[PBEsol at r2SCAN's lattice] baddeleyite-type HfO2, hydrogen-vacancy pair (H_{i}–V_{O}), charge -1, at a 4-fold site of O, C1 symmetry, local vibrational mode: the 3rd highest of 3 (remark: may lie within the host's longitudinal optical band): harm. freq. = 781 cm⁻¹
[r2SCAN ΔSCF] underdense amorphous InGaZnO4 of density 5.24 g/cm³, In atom (neighbours O at 2.08, 2.09, 2.16 and 2.16 Å; H at 1.87 Å; nearest metal Ga at 3.17 Å; 1.87 Å from the defect) at an O vacancy holding one H (charge +1; as H on metal; the missing O was bonded to 2 In and 1 Ga; nearest metals In at 2.0 Å, Ga at 2.0 Å, In at 2.1 Å, Ga at 3.0 Å and In at 3.5 Å) (remark: not checked against measurements; a learned potential made the glass; without the cell's charged background, about 0.2 eV higher per unit of positive charge): In 3d binding energy relative to the average for indium in the defect-free film = 0.13 eV
[PBE0-D3(BJ)//ωB97X-D3(BJ)] gas-phase dissociation TaCl4(NEtMe) → TaCl3(NEtMe) + Cl (remark: not checked against measurements): 0 K bond dissociation energy = 3.76 eV
[harmonic transition-state theory on r2SCAN+rVV10//rev-vdW-DF2] the reaction CH2N* → HCN* + H* on Al/Co-terminated CoAl(110) (remark: the same calculation in rev-vdW-DF2 missed its lab check on barriers; the energy of spin polarization is rev-vdW-DF2's; the slab's lower magnetic state isn't used): log10 k_f(200 °C) in s⁻¹ = 5.7, log10 k_f(300 °C) in s⁻¹ = 7.1, log10 k_f(400 °C) in s⁻¹ = 8.0, log10 of the site-normalized backward rate constant in s⁻¹ at unit coverages, 300 °C = 0.7